Computed values

With HSE06 on r2SCAN geometries, we obtain for an O atom (bonded to 1 In, 1 Ga and 1 Zn; 2.69 Å from the defect) at an O vacancy holding one H (charge -1; as H on metal; the missing O was bonded to 2 In, 1 Ga and 1 Zn; nearest metals Ga at 1.8 Å, Zn at 1.9 Å, In at 2.3 Å, In at 3.5 Å and In at 3.6 Å) in non-crystalline InGaZnO4 formed by cooling at 270 kelvin per picosecond (remark: such values missed their lab check; a learned potential made the glass; metals trap two of the electrons, and in HSE06 such forms are almost never as stable as charge +1; includes a lasting rearrangement of the glass) a NQCC C_Q for ¹⁷O of 2.47 MHz.
With LAK on r2SCAN geometries, we obtain for an O atom (bonded to 2 Ga and 1 Zn at 1.82 to 1.98 Å) (the lower in coupling of 2 such) in amorphous Ga-Zn oxide (Ga:Zn = 1:1) (defect-free, quenched sample 2) (remark: such values missed their lab check; a learned potential made the glass) a NQCC C_Q for ¹⁷O of 4.17 MHz.
Calculations on an O atom (bonded to 1 Ga and 2 Zn at 1.83 to 1.94 Å) in amorphous In-Ga-Zn-O (In:Ga:Zn = 1:3:6) (defect-free quenched configuration #1) with LAK on r2SCAN geometries (remark: such values missed their lab check; a learned potential made the glass; the sign means little, as η is near 1) yield a NQCC C_Q for ¹⁷O of -4.31 MHz.
Calculations on an O atom (bonded to 3 In and 1 Zn at 1.94 to 2.33 Å) in amorphous In-Ga-Zn oxide (In:Ga:Zn = 3:1:2) (defect-free, quenched sample 7) with r2SCAN with semicore states (remark: such values missed their lab check; a learned potential made the glass) yield a NQCC C_Q for ¹⁷O of -3.36 MHz.
With LAK on r2SCAN geometries, we obtain for an O atom (bonded to 1 In, 2 Ga and 1 Zn; 2.79 Å from the defect) at an O vacancy holding two H (charge +2; as one H on metal and a hydroxyl; the missing O was bonded to 1 In, 2 Ga and 1 Zn; nearest metals Zn at 1.8 Å, In at 2.0 Å, Ga at 2.4 Å, Ga at 2.8 Å and Ga at 3.2 Å) in amorphous In-Ga-Zn-O (In:Ga:Zn = 1:2:1) (remark: such values missed their lab check; a learned potential made the glass; includes a lasting rearrangement of the glass; the sign means little, as η is near 1) a NQCC C_Q for ¹⁷O of -2.57 MHz.
With r2SCAN, we obtain for an O atom (bonded to 1 In and 2 Ga; 3.20 Å from the defect) at interstitial H (charge -1; as a hydroxyl; nearest metals Ga at 2.4 Å, Ga at 2.5 Å, Ga at 2.5 Å, Ga at 2.7 Å and In at 3.3 Å) in amorphous In-Ga-Zn-O (In:Ga:Zn = 1:3:2) (remark: such values missed their lab check; a learned potential made the glass; it may ionize in a larger cell; metals trap two of the electrons, and in HSE06 such forms are almost never as stable as charge +1) a NQCC C_Q for ¹⁷O of 5.90 MHz and a quadrupole asymmetry parameter η of 0.46.
Calculations on an O atom (bonded to 2 In and 1 Ga at 1.85 to 2.18 Å) in amorphous In-Ga oxide (In:Ga = 3:1) (defect-free, quenched sample 1) with r2SCAN with semicore states (remark: such values missed their lab check; a learned potential made the glass) yield a NQCC C_Q for ¹⁷O of 5.52 MHz.
Calculations on an O atom (bonded to 2 Ga and 1 Zn; to 1 In and 2 Ga without the defect; 3.09 Å from the defect) at an O vacancy (charge +2; the missing O was bonded to 1 In, 1 Ga and 2 Zn; nearest metals Zn at 1.8 Å, In at 2.3 Å, Zn at 2.5 Å, Zn at 3.0 Å and Ga at 3.1 Å) in amorphous In-Ga-Zn oxide (In:Ga:Zn = 1:1:2) with HSE06 on r2SCAN geometries (remark: such values missed their lab check; a learned potential made the glass; includes a lasting rearrangement of the glass) yield a NQCC C_Q for ¹⁷O of 4.68 MHz.
With HSE06 on r2SCAN geometries, we obtain for an O atom (bonded to 4 Ga at 1.87 to 2.32 Å) in amorphous form of Ga2O3 (defect-free quenched configuration #1) (remark: such values missed their lab check; a learned potential made the glass; the sign means little, as η is near 1) a NQCC C_Q for ¹⁷O of -2.32 MHz.
With LAK on r2SCAN geometries, we obtain for an O atom (bonded to 3 In and 1 Zn; 3.47 Å from the defect) at interstitial H (charge -1; as H on metal; nearest metals In at 1.9 Å, In at 2.2 Å, In at 2.6 Å, In at 3.2 Å and In at 3.3 Å) in amorphous In-Ga-Zn-O (In:Ga:Zn = 10:1:1) (remark: such values missed their lab check; a learned potential made the glass; usually not the lowest form at this charge) a NQCC C_Q for ¹⁷O of 2.94 MHz.
With r2SCAN, we obtain for an O atom (bonded to 1 In and 3 Zn; 3.07 Å from the defect) at an O vacancy (charge 0; the missing O was bonded to 4 Zn; nearest metals Zn at 1.5 Å, Zn at 1.9 Å, Zn at 2.2 Å, Zn at 2.3 Å and Zn at 3.3 Å) in In-Zn-O in the amorphous phase (In:Zn at. ratio 1:3) (remark: such values missed their lab check; a learned potential made the glass; includes a lasting rearrangement of the glass) a NQCC C_Q for ¹⁷O of -0.90 MHz and a quadrupole asymmetry parameter η of 0.26.
Calculations on an O atom (bonded to 3 Ga; 2.45 Å from the defect) at an O vacancy holding two H (charge 0; as two H on metals; the missing O was bonded to 2 Ga and 2 Zn; nearest metals Zn at 1.8 Å, Ga at 2.0 Å, Ga at 2.1 Å, Zn at 2.3 Å and Ga at 3.3 Å) in Ga-Zn-O in the amorphous phase (Ga:Zn at. ratio 5:1) with r2SCAN (remark: such values missed their lab check; a learned potential made the glass; the sign means little, as η is near 1) yield a NQCC C_Q for ¹⁷O of 6.29 MHz and a quadrupole asymmetry parameter η of 0.91.
With HSE06 on r2SCAN geometries, we obtain for an O atom (bonded to 3 In and 1 Ga at 1.92 to 2.18 Å) in amorphous In-Ga-Zn-O (In:Ga:Zn = 3:2:1) (defect-free quenched configuration #1) (remark: such values missed their lab check; a learned potential made the glass) a NQCC C_Q for ¹⁷O of 2.31 MHz.